a-Si3N4 with 4.3 NH2/nm² and 4.3 NH/nm², GeH4 adsorbed, 1.16 nm² surface unit cell by optB88-vdW//r2SCAN+rVV10 (remark: not checked against measurements; one patch of a glass that a learned potential made; the slab has a lower form) -> molecular adsorption energy (negative if bound) -0.40 eV
boron at a Σ7 (321)[-111] symmetrical tilt grain boundary in body-centered cubic molybdenum, at interstitial sites, 2.69 atoms nm⁻² of solute by r2SCAN + Landauer transport (remark: this method missed its lab check on pure metals' clean boundaries; the solute changed the boundary's structure; may not be converged) -> specific resistance added to the clean boundary's 0.081 fΩ m², specific resistance 0.848 fΩ m², mean electron reflection probability 50.2 %, Landauer conductance per area 0.5923 ×10¹⁵ S/m²
sinoite (Si2N2O), Fe incorporated on the Si sublattice, charge -2, spin 2, about C1 symmetry, nucleus: N with 2 Si at 1.64 Å and 1 Fe at 1.98 Å, 1.98 Å from the atom with the most spin by PBEsol on HSE06 geometries -> isotropic ¹⁴N hyperfine coupling a 2.60 MHz, axial ¹⁴N hyperfine coupling b (A∥ = a + 2b) 0.64 MHz, quadrupole coupling eQVzz/h of ¹⁴N 0.77 MHz, net spin on the atom (in its Voronoi cell) 0.086 electrons
(100)-oriented MgO with a clean surface, reaction Mg* + Hacnac(g) → Mg(acnac)* + H* (on O) (acnac = 4-iminopent-2-en-2-olate) at a top Mg atom (originally bonded to 5 O), surface unit cell of 1.41 nm² by RPBE//r2SCAN+rVV10 (remark: not checked against measurements) -> reaction energy of the ligand's uptake 0.16 eV
InAs in F-43m, C on In's site at the intrinsic stacking fault on (111), charge +1 by r2SCAN (VASP) (remark: not checked against measurements; uncertain by about 0.005 eV from the potential step across the fault) -> segregation energy (on the site nearest the fault plane, negative if bound, from the side of the polar fault on which the guest's energy is lower) 0.023 eV, segregation energy (on the lowest site near the fault, negative if bound, from the side of the polar fault on which the guest's energy is lower) -0.026 eV
O-vacancy defect near the interface between Si4O5N2 and Si(001), depth 4.8 Å in a-Si4O5N2 from interface 2, site with 2 Si bonds, Fermi level at the Si valence-band maximum, referenced to O2 molecules by r2SCAN meta-GGA (remark: one site in one model; probably a metastable form; not converged with the cell's size; not checked against measurements) -> formation energy (charge +2) 6.69 eV
SiOCH model surface of methylated a-SiO2 (2.8 Si-CH3/nm², 1.4 OH/nm²), reaction [C3H8Si]H* + RuO4 → [C3H8Si]ORuO2(OH)* at a full inhibitor layer of (dimethylamino)trimethylsilane (bound by SiMe3(NMe2) + H* → SiC3H9* + C2H7N; 0.7 per nm²), 1.45 nm² slab cell, gas phase at 10 Pa by transition-state theory on optB88-vdW//r2SCAN+rVV10 (remark: not checked against measurements; an unconfirmed saddle; one patch of a glass that a learned potential made; the product can fall back, so it assumes a further step that takes 1 s; the slab may have a lower form; with estimated vibrations) -> log10 of the net rate per site in s⁻¹, ignoring competing reactions (150 °C) -7.8, log10 of the net rate per site in s⁻¹, ignoring competing reactions (250 °C) -7.3, log10 of the net rate per site in s⁻¹, ignoring competing reactions (350 °C) -8.1
Pt(111) (clean surface), reaction Ru(tmm)(CO)3 → Ru(tmm)(CO)2* + CO* (Ru(tmm)(CO)3 = tricarbonyl(trimethylenemethane)ruthenium) at a full inhibitor layer of (dimethylamino)trimethylsilane (bound by SiMe3(NMe2) → SiC5H14N* + ½ H2; 1.8 per nm²), 1.67 nm² surface unit cell by r2SCAN+rVV10 (remark: the inhibitors move aside, over an unknown barrier) -> reacting Ru-C distance at the transition state 2.60 Å, reacting Ru-Pt distance at the transition state 2.58 Å, reacting C-Pt distance at the transition state 1.89 Å
bare W(110), pentakis(dimethylamido)tantalum adsorbed on a full inhibitor layer of acetylacetone (enol) (bound by Hacac → C5H7O2* + ½ H2; 2.7 per nm²), less one molecule per cell,, 1.48 nm² cell by r2SCAN+rVV10 -> shortest distance from the molecule's H to the surface's W 2.38 Å, height of the precursor's Ta above the undisturbed layer's top heavy atom 2.6 Å, net Bader charge of the adsorbed molecule 0.01 e
low-density non-crystalline InGaZnO4 (mass density 5.53 g/cm³), O atom (bonded to 3 In and 1 Zn; 2.75 Å from the defect) at an O vacancy holding one H (charge -1; as H on metal; the missing O was bonded to 2 In and 1 Zn; nearest metals In at 2.0 Å, In at 2.1 Å, Zn at 2.7 Å, Zn at 3.5 Å and In at 3.6 Å) by HSE06 on r2SCAN geometries (remark: such values missed their lab check; a learned potential made the glass; it may ionize in a larger cell; metals trap two of the electrons, and in HSE06 such forms are almost never as stable as charge +1) -> quadrupole coupling C_Q of ¹⁷O -2.64 MHz
the gas-phase reaction GeCl3(hmds) → GeCl3 + hmds, hmds: bis(trimethylsilyl)amido by CCSD(T)//PBE0-D3(BJ) (remark: not checked against measurements) -> bond dissociation enthalpy at 298 K 383.9 kJ/mol
reaction Ti(CH3CH(CH3)O)* → Ti* + CH3CH(CH3)O* on Si-terminated C49-TiSi2(021) (axes a < c < b) by RPBE//rev-vdW-DF2 (remark: this method puts whole depositions too far uphill) -> reaction energy (each species adsorbed separately) 0.87 eV
RhCl* on Cl-precovered Rh(111), 6.0 Cl nm⁻², 1.01 nm² surface supercell by RPBE//rev-vdW-DF2 (remark: the same calculation in rev-vdW-DF2 missed its lab check on clean surfaces; an adsorbed state may be short-lived) -> formation energy (against Rh(s), HCl(g) and H2(g)) 1.22 eV, change in adsorption energy from the clean surface (positive if weaker) 0.68 eV
Si(100)-2×1 surface saturated with H–Si–Si–OH dimers, all oriented the same way within a row, intact adsorbed BH3, areal coverage of 0.85 per square nanometer by r2SCAN on r2SCAN+rVV10 geometries -> shift of the vacuum level by the adsorbate (relative to the adsorbate-free surface) 0.55 eV
clean Si(001)-2×1, strained by −3.0% in its plane, reaction Al (second layer) + Si (top layer) → Al (top layer) + Si (second layer) (direct exchange between the top two layers; the two bonded atoms swap places directly, with no adatom or vacancy to help), 2.22 nm² cell by transition-state theory on HSE06-D3(BJ)//r2SCAN+rVV10 (remark: not checked against measurements; its electronic state is in doubt; the reference surface relaxed to a lower form) -> log10 of the rate constant of crossing the barrier in s⁻¹ (400 °C) 4.6, log10 of the rate constant of crossing the barrier in s⁻¹ (600 °C) 6.7, log10 of the rate constant of crossing the barrier in s⁻¹ (800 °C) 8.0, log10 of the rate constant of crossing the barrier in s⁻¹ (1000 °C) 8.9
(101) facet of anatase TiO2, fluorinated with 10.3 F per nm², reaction Ti* + 4 F* + 4 Sn(acac)2(g) → Ti vacancy + Ti(acac)4(g) + 4 SnF(acac)(g) at a top Ti atom (originally bonded to 4 O and 2 F), surface unit cell of 1.16 nm² by RPBE//r2SCAN+rVV10 (remark: r2SCAN+rVV10 missed its lab check on which materials etch) -> overall reaction energy per atom removed 2.16 eV
HCOO on Ru(0001) in the presence of preadsorbed EtCp (1.9 ligands/nm²), 1.59 nm² surface supercell by RPBE//rev-vdW-DF2 (remark: the same calculation in rev-vdW-DF2 missed its lab check on clean surfaces) -> formation energy (against H2O(g), CH4(g) and H2(g)) 1.70 eV
gas-phase reaction Bi(OtBu)3 + HF → BiF(OtBu)2 + tBuOH by transition-state theory on ωB97M-V//PBE0-D3(BJ) (remark: not checked against measurements; the reactants first form a complex; the barrier from the reactants' complex may be much higher) -> log10 of the rate per molecule in s⁻¹ under 100 Pa of the co-reactant (200 °C) 6.4, log10 of the rate per molecule in s⁻¹ under 100 Pa of the co-reactant (300 °C) 5.6, log10 of the rate per molecule in s⁻¹ under 100 Pa of the co-reactant (400 °C) 5.1
GeSi3 in P-4m2, Mo on Ge's site, an ordered alloy by DD-RSH-CAM -> distance from the Mo atom to its nearest neighbour, Si (charge 0) 2.43 Å, displacement of the Mo atom from the lattice site (charge 0) 0.06 Å
P42/nmc tetragonal HfO2, Bi on 6.25% of cation sites, compensating O vacancies on 1.56% of O sites, no applied stress, one SQS realization with cell contents Hf30Bi2O63 by DFT-LDA (remark: not checked against measurements; the tetragonal cell is distorted, and is tetragonal only on average) -> shortest edge of the pseudocubic cell 5.048 Å, middle edge of the pseudocubic cell 5.057 Å, longest edge of the pseudocubic cell 5.108 Å
regular O atom near the interface of amorphous Al2O3 on bixbyite In2O3(001), 1.9 Å into the amorphous Al2O3 from interface 1, total charge +1, reaction: O-H → H on another O, sought towards the channel's middle by HSE06 + transition-state theory with a kT/h prefactor (remark: one path at one site in one model; the products have a lower arrangement; not checked against measurements) -> log10 of the zero-point-corrected reverse rate per second (at 125 °C) 8.7, log10 of the zero-point-corrected reverse rate per second (at 400 °C) 10.6
the reaction CCN* → CN* + C* on Al-terminated RuAl(100) by r2SCAN+rVV10//rev-vdW-DF2 (remark: not checked against measurements) -> reaction energy (each species adsorbed separately) 1.02 eV
amorphous oxide with a metal composition of In:Ga:Zn = 10:1:1, O vacancy (charge +1; the missing O was bonded to 3 In and 1 Zn; nearest metals In at 2.2 Å, In at 2.2 Å, Zn at 2.7 Å, In at 2.8 Å and Zn at 3.7 Å) by HSE06 hybrid DFT (remark: not checked against measurements; a learned potential made the glass) -> energy relative to the mean of the two neighbouring charge states (positive if this form is never stable) 1.20 eV
the gas-phase reaction Al(N(CH3)2)2(CH3) → Al(N(CH3)2)(CH3N)(CH3) + CH3 by CCSD(T)//PBE0-D3(BJ) (remark: not checked against measurements) -> reaction enthalpy at 298 K 360.7 kJ/mol
the aqueous reaction HCl + Zr(OH)3(OZrF(OH)2) → ZrFCl(OH)2 + Zr(OH)4, undissociated molecules at 1 mol/L in pure water, no explicit solvent by ωB97M-V/C-PCM//B3LYP-D4 (remark: checked against only a few measurements) -> Gibbs energy of reaction at 25 °C -31.7 kJ/mol
a-SiCN:H with 39 at.% H (modeled as Si36N22C28H54), reaction Si-N + H2S → Si-SH + H-N of one molecule with one Si-N bond, at one 1.79 Å bond picked for a low product, with the attacked Si bonded to 4 N, and the leaving N to 3 Si at angles of 112° and 127° to the bond, at the transition state by r2SCAN+rVV10 (remark: the glass is a bond-switching model) -> Bader charge of the attacked Si 3.03 e, Bader charge of the leaving N -2.17 e, Bader charge of the molecule's S -0.46 e, Bader charge of the transferred H 0.35 e
SiH2I⁺ + Br + 2e⁻ channel in electron ionization of gaseous SiH2BrI by ωB97M-V//ωB97X-D3(BJ) (remark: not checked against measurements) -> thermochemical threshold energy at 0 K 11.41 eV
α-PbO2-type TiO2 with 1 Hf for Ti in 16 formula units, stress-free, space group C2 by r2SCAN+rVV10 (remark: not checked against measurements; the α-PbO2-type cell's phonons weren't tested) -> mean bond length of Ti 1.942 Å, effective coordination number of Ti 5.5, mean bond length of Hf 2.056 Å, effective coordination number of Hf 5.8
Ge(111):H (one H per top Ge atom) after 0.8 nm⁻² of the H is displaced by I, surface unit cell of 1.25 nm² by r2SCAN+rVV10 -> mean Bader charge (added I bonded to 1 Ge) -0.37 e, mean I-Ge bond length (added I bonded to 1 Ge) 2.568 Å
gas-phase dissociation RhCp⁺ → Rh + Cp⁺ by ωB97M-V//ωB97X-D3(BJ) (remark: not checked against measurements; a ground state's spin is unsure; an atom's spin-orbit lowering may be too small) -> dissociation energy at 0 K 5.05 eV
amorphous oxide with a metal composition of In:Ga:Zn = 1:1:2, O atom (bonded to 1 Ga and 2 Zn at 1.83 to 1.99 Å), no defects, quench #5 by r2SCAN meta-GGA (remark: such values missed their lab check; a learned potential made the glass) -> quadrupole coupling C_Q of ¹⁷O 5.33 MHz, field-gradient asymmetry η 0.58
amorphous oxide with a metal composition of In:Ga:Zn = 2:3:1, O atom (neighbours Ga at 1.89 Å (which has 5 O), Ga at 1.89 Å (5 O), In at 2.21 Å (6 O); 2.42 Å from the defect) at interstitial H (charge -1; as H on metal; nearest metals Zn at 1.6 Å, Ga at 1.9 Å, Zn at 2.3 Å, Ga at 2.8 Å and Ga at 3.0 Å) by HSE06 ΔSCF on r2SCAN geometries (remark: not checked against measurements; a learned potential made the glass; usually not the lowest form at this charge; without the cell's charged background, about 0.2 eV higher per unit of positive charge) -> core-level O 1s binding-energy shift (relative to its element's mean in the defect-free film) -0.65 eV